| Formula | Case | Functional | Strongest force attracting the GeCl species back towards the surface [eV/Å] | Height gain of the GeCl at peak restoring force [angstrom] | θ of ejected GeCl (from the normal, on clearing the surface) [°] | in-plane centre-of-mass kinetic energy of the GeCl group as it comes free [eV] | Internal kinetic energy of GeCl at the moment of escape [eV] | Kinetic energy E_k of the slab as the GeCl comes free of the surface [eV] |
|---|---|---|---|---|---|---|---|---|
| (2×1)-reconstructed Si0.5Ge0.5(100) surface with every dimer atom capped by a single Cl | recoil ejection of GeCl from the surface, one run with GeCl recoiling as a unit at an initial 7.903 eV along the outward normal, bound to the surface by 3 Ge–Si bonds, its Ge starting 2.09 Å below the uppermost atom, 1.22 nm² supercell at 0 K | r2SCAN molecular dynamics | 4.10 | 1.13 | 36 | 0.18 | 0.16 | 1.16 |